Q: What does DFT-PBEsol give for a (110)-oriented surface of tetragonal Ti5Ni3 in P4/mmm, No. 123 (10.5 Å film)?
A: The computed bandgap is 0.00 eV.

Task: estimate the RS-DDH result for monoclinic CaB2N4H16 in C2/m, No. 12.
Answer: computed largest gap near E_F 8.934 eV and computed electronic gap between occupied and empty levels 8.934 eV